{"formula": "Cu2CdSnO4", "sg": "P312", "xc": "LDA", "mean density of states in a window of roughly ±0.4 eV centred on EF [states/eV per atom]": 0.180}
{"formula": "platinum diselenide (PtSe2)", "sg": "Pa-3", "xc": "LDA", "mean density of states in a window of roughly ±0.4 eV centred on EF [states/eV per atom]": 0.574, "energy difference ΔE with respect to the octahedral 1T phase [meV per atom]": 166.0}